First-principles data

Pb<sub>2</sub>P<sub>2</sub>O<sub>7</sub> (space group P-1) / r²SCAN / hole mass (at 23° from b): 5.8 m_e / hole mass (at 24° from [1−10]): 13 m_e / hole mass (at 12° from the normal to the ab plane): 27 m_e
PtSi<sub>4</sub>P<sub>4</sub> (space group P1) / r²SCAN / bulk over shear modulus: 1.58 / longitudinal sound speed: 6.67 km/s / transverse sound speed: 3.91 km/s / mean sound speed: 4.33 km/s / Debye temperature: 493 K / minimum lattice thermal conductivity: 1.2 W/(m K)
Sc<sub>8</sub>MgHf<sub>2</sub> (space group C2/m) / r²SCAN / states at the Fermi level per eV per atom of its element (Sc 3d): 1.00 / states at the Fermi level per eV per atom of its element (Hf 5d): 0.73
Fe₂DyGe₂ (space group I4/mmm, #139) / r²SCAN / electrons per atom (filled shells, Dy 5d): 2.3 / band centre from the Fermi level (filled shells, Dy 5d): -2.82 eV / electrons per atom (filled shells, Fe 3d): 6.7 / band centre from the Fermi level (filled shells, Fe 3d): -2.76 eV / electrons per atom (filled shells, Ge 4s): 1.3 / band centre from the Fermi level (filled shells, Ge 4s): -9.43 eV
CsYBe2Cl8 (space group R-3) / r²SCAN / r2SCAN gap without the coupling: 4.45 eV
USc₂Tl₃S₆ (space group C2/m, #12) / r²SCAN / formation energy: -1.51 eV per atom
Co5Al2SiB2 (space group P4/mbm) / r²SCAN / log moment slope with log volume: 2.05 / hydrostatic bulk modulus: 242 GPa
MnTi4S8 (space group P-3m1) / r2SCAN+rVV10 / resistivity times mean free path along worst axis: 533 ×10⁻¹⁶ Ω m² / spin polarisation of current: -70 %
VP<sub>2</sub>O<sub>4</sub>Cl<sub>7</sub> (space group P-1) / r2SCAN+rVV10 / distance to the next valence band: 0.00 eV
La2PdAu3As4 (space group P-4m2) / r²SCAN / states at the Fermi level per eV per atom of its element (La 5d): 0.27 / states at the Fermi level per eV per atom of its element (La 4f): 0.11 / states at the Fermi level per eV per atom of its element (Pd 4d): 0.22 / states at the Fermi level per eV per atom of its element (Au 5d): 0.12 / states at the Fermi level per eV per atom of its element (As 4s): 0.023 / states at the Fermi level per eV per atom of its element (As 4p): 0.35
LiScNiSn (space group F-43m) / r²SCAN / distance to the next valence band: 0.25 eV
AgMg<sub>2</sub>AlTe<sub>4</sub> (space group I-42m) / r2SCAN+rVV10 / electron mass (in the ab plane): 0.18 m_e / electron mass (along c): 0.20 m_e
SrPdAuGa<sub>2</sub> (space group P4/nmm) / r²SCAN / permittivity at 633 nm (ε1): -16 / permittivity at 633 nm (ε2): 16
La<sub>2</sub>Ni<sub>4</sub>SbAs<sub>3</sub> (space group P-4m2), 121Sb Mössbauer spectrum / r²SCAN / isomer shift against InSb (Sb): 0.47 mm/s / quadrupole coupling (Sb): 9.43 mm/s / field gradient Vzz (Sb): -21.5 ×10²¹ V/m² / field gradient's asymmetry (Sb): 0.00
Ca<sub>2</sub>AcCuS<sub>4</sub> (space group Cmcm) / r²SCAN / energy above hull: 16 meV/atom / cohesive energy: 4.99 eV/atom / density: 4.56 g/cm³ / formation energy with spin-orbit coupling: -2.065 eV/atom
In<sub>6</sub>SnCl<sub>8</sub> (space group R-3) / r2SCAN+rVV10 / electrons per atom (filled shells, In 5s): 1.8 / band centre from the valence band top (filled shells, In 5s): -2.45 eV / electrons per atom (filled shells, In 5p): 0.9 / electrons per atom (filled shells, Sn 5s): 1.9 / band centre from the valence band top (filled shells, Sn 5s): -4.79 eV / electrons per atom (filled shells, Sn 5p): 1.4
Zn<sub>2</sub>InBi<sub>2</sub> (space group I4/mmm) / r2SCAN+rVV10 / theoretical band gap with spin-orbit coupling: 0.00 eV
Mg<sub>2</sub>Rh<sub>3</sub>Ga<sub>2</sub> (space group C2/m) / r²SCAN / interband ε2 (0.5 eV): 44 / interband ε2 (0.75 eV): 34 / interband ε2 (1 eV): 30 / interband ε2 (1.25 eV): 24 / interband ε2 (1.5 eV): 20 / interband ε2 (2 eV): 17
NaPr<sub>2</sub>OsO<sub>6</sub> (space group P2<sub>1</sub>/c) / r²SCAN / elastic constant (C46): -0.4 GPa
ULa₆S₁₂ (space group R3̄, #148) / r2SCAN+rVV10 / nearest neighbours (U–S): 2.56 Å / nearest neighbours (La–S): 2.80 Å
Nb<sub>2</sub>NiSi<sub>2</sub> (space group C2/m) / r²SCAN / theoretical band gap: 0.00 eV
Mg8Rh (space group I4/mmm) / r²SCAN / volume: 20.1 Å³ per atom
Ca<sub>2</sub>La<sub>2</sub>Rh (space group P4/mmm) / r²SCAN / interband ε2 (3 eV): 8.1 / interband ε2 (5 eV): 3.7
LaPdZn2Ga (space group Imm2) / r²SCAN / states at the Fermi level per eV per atom of its element (La 5d): 1.13 / states at the Fermi level per eV per atom of its element (La 4f): 0.086 / states at the Fermi level per eV per atom of its element (Pd 4d): 0.27 / states at the Fermi level per eV per atom of its element (Zn 3d): 0.015 / states at the Fermi level per eV per atom of its element (Ga 4s): 0.050 / states at the Fermi level per eV per atom of its element (Ga 4p): 0.65
Pd<sub>4</sub>Au<sub>2</sub>Bi<sub>3</sub> (space group C2/m) / r²SCAN / resistivity times mean free path along worst axis: 26.6 ×10⁻¹⁶ Ω m²
Ag7As (space group Fm-3m) / r²SCAN / field gradient Vzz (As): 0.00 ×10²¹ V/m²
LaPtAl (space group P-62m) / r²SCAN / unscreened plasma energy of free electrons: 3.00 eV / least unscreened plasma energy over polarisations: 2.70 eV / lowest plasmon: 13.82 eV / sunlight absorbed by an opaque piece: 44 % / daylight through a 10 nm film: 26 % / width of hyperbolic range: 0.00 eV
SrMg<sub>2</sub>Au<sub>2</sub>Ge<sub>2</sub> (space group R-3m) / r²SCAN / mean Bader charge (Sr): 1.41 e / mean Bader charge (Mg): 1.58 e / mean Bader charge (Au): -1.80 e / mean Bader charge (Ge): -0.49 e
Ag<sub>3</sub>TeS<sub>3</sub>Cl (space group R3m) / r2SCAN+rVV10 / formation energy: -0.23 eV per atom
Zr<sub>4</sub>Ga<sub>3</sub>Ge (space group Pmm2) / r²SCAN / states at the Fermi level: 0.48 per eV per atom
NbPt<sub>6</sub>Al (space group P4/mmm) / r²SCAN / elastic constant (C11): 357 GPa / elastic constant (C12): 209 GPa / elastic constant (C13): 205 GPa / elastic constant (C33): 354 GPa / elastic constant (C44): 124 GPa / elastic constant (C66): 127 GPa
Y<sub>3</sub>Mg<sub>2</sub>AgAu<sub>2</sub>In (space group Amm2) / r²SCAN / elastic constant (C44): 30.9 GPa / elastic constant (C55): 50.2 GPa / elastic constant (C66): 44.6 GPa